Simulation summary

Formula; Case; Method; Voronoi spin population of the atom [electrons]
Si; arsenic–vacancy pair, charge 0, spin 1/2, about Cs symmetry, nucleus: Si with 4 Si at 2.35 to 2.36 Å, 3.83 Å from the atom with the most spin, mean of 2 alike; DD-PBE0 on HSE06 geometries; 0.037